{"formula": "Li₂BeI₄", "sg": "I4̄, tetragonal", "xc": "r2SCAN+rVV10", "bulk modulus K [GPa]": 17}
{"formula": "CdCr₂SeS₃", "sg": "Imm2, orthorhombic", "xc": "r2SCAN", "bulk modulus K [GPa]": 84}
{"formula": "CaNi₄P₃", "sg": "Pnma, orthorhombic", "xc": "r2SCAN", "bulk modulus K [GPa]": 117}
{"formula": "HfZn₃Ga₃", "sg": "P4/mmm, tetragonal", "xc": "r2SCAN", "bulk modulus K [GPa]": 93}